First-principles data

Compound & Case & Functional & Remark & Result \\
\hline
gaseous SiH2ClBr & name: bromochlorosilane & r2SCAN-D4//ωB97X-D3(BJ) & not checked against measurements & EA_ad 0.70 eV; VDE (anion) 2.64 eV \\
SiCl₂* → SiCl* + Cl* on Rh(111) precovered with 7.9 CO/nm² & slab area 1.01 × 10⁻¹⁴ cm² per cell & optB88-vdW//rev-vdW-DF2 & not checked against measurements & ΔE of reaction with adsorbates at infinite separation -0.04 eV \\
OH-terminated amorphous Al₂O₃ (7.2 OH nm⁻²) & tricarbonyl(trimethylenemethane)ruthenium adsorbed on a full inhibitor layer of bis(dimethylamino)dimethylsilane (bound by SiMe2(NMe2)2 + H* → SiC4H12N* + C2H7N; 1.8 per nm²), less one molecule per cell,, 1.11 nm² of surface per supercell & transition-state theory on r2SCAN+rVV10 & not checked against measurements; one patch of a glass that a learned potential made; the slab has a lower form; with estimated vibrations & Arrhenius activation energy of molecular desorption at 250 °C 0.69 eV; lg(A/s⁻¹) for desorption of the undissociated molecule, T = 250 °C 17.6; 150 °C rate constant for desorption as the intact molecule, as log10(k/s⁻¹) 9.3; 250 °C rate constant for desorption as the intact molecule, as log10(k/s⁻¹) 10.9; 350 °C rate constant for desorption as the intact molecule, as log10(k/s⁻¹) 11.9 \\
amorphous InGaZnO4 (cooled at 270 K/ps) & In atom (bonded to 6 O at 2.12 to 2.32 Å), defect-free, quenched sample 2 & LAK on r2SCAN geometries & such values missed their lab check, which had only other elements; a learned potential made the glass & ¹¹⁵In C_Q -142 MHz \\
OH-terminated amorphous SiO₂ (4.1 OH nm⁻²) & reaction O-[C6H12BO2]* + MoCl5 → O-MoCl4* + [C6H12BO2]Cl at a full inhibitor layer of pinacolborane (bound by HBpin + H* → BC6H12O2* + H2; 2.8 per nm²), less one molecule per cell,, at a gas pressure of 10 Pa, in a 1.45 nm² simulation cell & transition-state theory on HSE06-D3(BJ)//r2SCAN+rVV10 & not checked against measurements; one patch of a glass that a learned potential made; the slab has a lower form; with estimated vibrations & log10[k(400 °C)/s⁻¹] for the adsorbed precursor state reacting -2.6 \\
isolated copper adatom at a B step on Cu(111) & - & r2SCAN+rVV10 & - & nearest-neighbor Cu distance at the step foot 2.35 Å; Bader atomic charge at the step foot 0.01 e; Hirshfeld spin moment, absolute value, at the step's foot 0.00 Bohr magnetons \\
amorphous Si2N2O & reaction Si-N + HBr → Si-Br + H-N of one molecule with one Si-N bond, at one 1.73 Å bond picked for a low transition state, with the attacked Si bonded to 1 O and 3 N, and the leaving N to 3 Si at angles of 93° and 156° to the bond, at the transition state & r2SCAN+rVV10 & a learned potential made the glass; the highest of 2 saddles; the attacked bond doesn't fully break; a higher saddle may lie on the way & internuclear distance r between the attacked silicon and the leaving nitrogen 1.92 Å; distance between the attacked Si and the Br of the molecule 2.93 Å; distance between the attacking molecule's bromine and the transferring hydrogen 1.90 Å; d(N_leaving–H_transferred) 1.10 Å \\
breakup of surface-bound CNH₂ into adsorbed NH₂ and a C adatom on the aluminum-terminated (110) face of gamma-phase TiAl & - & harmonic transition-state theory on optB88-vdW//rev-vdW-DF2 & the same calculation in rev-vdW-DF2 missed its lab check on barriers & log10 of the forward rate constant in s⁻¹ at 200 °C 7.4; log10 of the forward rate constant in s⁻¹ at 300 °C 8.5; log10 of the forward rate constant in s⁻¹ at 400 °C 9.2; log10 of the reverse rate constant in s⁻¹ at 300 °C, per site at unit coverages 1.0 \\